DFT results

4H-SiC [P63mc], beryllium on the carbon site (Be(C)), 4H, +1 charge state, spin-3/2, quasi-cubic (k) C site, C3v point symmetry by HSE06 (remark: such values missed their lab check; this charge is never the stable one; not corrected for spin contamination; values under 150 MHz may be the supercell's) → zero-field splitting D (spin-spin part only) -111 MHz, size of the zero-field splitting E (spin-spin part only) 0.00 MHz